DFT results

PBEsol predicts that cesium tetrabromogallate [Pnma, orthorhombic] has a formation energy from the elements of -1.38 eV per atom.
PBEsol predicts that the (110) surface of Hf2FeCu [P4/mmm] (4.4 Å film) has a DOS near EF (about ±0.2 eV) of 0.978 states/eV per atom and a largest local spin magnetic moment μ_spin of 0.000 Bohr magnetons.
PET-OMAD-S+D3(BJ) (machine-learned potential) gives the point defect I(Se) (site 8 of 8) in ordered In₀.₆₂₅Ga₀.₃₇₅Se [Pm, monoclinic] (1/16 substitution) a substitution energy E_sub of 0.40 eV.
HSE06 gives a B₂NP(110) slab [Pmc2₁, orthorhombic] (film 5.0 angstroms in thickness) a mean nearest-neighbor separation of 1.558 Å, a film thickness measured between the outermost atomic centers of 5.503 Å and a shortest interatomic distance d_min of 1.460 Å.